GGA-PBE predicts that a 2D sheet of Ta₂Nb₂Se₃STe₄ has a work function φ of 5.11 eV.
optB88-vdW predicts that a 2D sheet of vanadium(IV) sulfide (on the lattice of SnS2) has a work function φ of 6.28 eV.